DFT results

MACE-MPA-0 (machine-learned potential) predicts that the (10-10) surface of Ti3Nb3GeSi2 (P-62m) (17.7 Å film) has a surface energy σ of 2.4 J/m^2. DFT-PBEsol predicts that ScCu5 (F-43m) has an average DOS within approximately ±0.4 eV of the Fermi level of 0.533 states/eV per atom. DFT-r2SCAN gives a (001)-oriented surface of Y<sub>3</sub>Sc<sub>2</sub> (No. 15) (d<sub>slab</sub> = 12.4 Å) an average DOS within approximately ±0.2 eV of the Fermi level of 1.851 states/eV per atom. rMS-RPBEl predicts that the (111) surface of RhIn2 (Fm-3m) (10.9 Å film) has a surface energy σ of 0.8 J/m^2. SevenNet-0 (machine-learned potential) gives a neutral titanium-site vacancy (VTi) (14-fold site) in Ti<sub>4</sub>ZnN<sub>2</sub> (No. 63) (42-atom supercell, referenced to the pure elements) a ΔE<sub>f</sub> of 2.5 eV. HISS predicts that the (010) surface of Rh2S3 (Pbcn) (6.0 Å film) has an ionization potential of 6.2 eV. revM11 predicts that MgZnSnO4 (Cm) has a calculated largest E<sub>g</sub> near the Fermi energy of 7.871 eV and a calculated energy of the lowest unoccupied state relative to the highest occupied state of 7.871 eV. DSH gives a neutral sulfur-site vacancy (VS) in Sr<sub>3</sub>SSe<sub>2</sub> (No. 164) (calculated in a cell of 24 atoms) a calculated largest E<sub>g</sub> near the Fermi energy of 2.200 eV and a calculated energy of the lowest unoccupied state relative to the highest occupied state of 1.436 eV. vdW-DF-cx gives a (110)-oriented surface of Sc<sub>4</sub>ZrRh (No. 12) (d<sub>slab</sub> = 12.6 Å) an average DOS within approximately ±0.2 eV of the Fermi level of 1.142 states/eV per atom. DFT-HSE06 predicts that Ba<sub>2</sub>AuSe (No. 63) has an average DOS within approximately ±0.2 eV of the Fermi level of 0.490 states/eV per atom. DFT-PBEsol predicts that NbVO<sub>5</sub> (No. 2) (remark: doubtful: it relaxed to a cell whose proportions differ from the given one's by over 8%) has an atomic volume of 13 Å3/atom. BLYP gives Mn substituting for Fe in BaFe2C2 (I4/mmm) (1 in 10) an average DOS within approximately ±0.4 eV of the Fermi level of 0.780 states/eV per atom.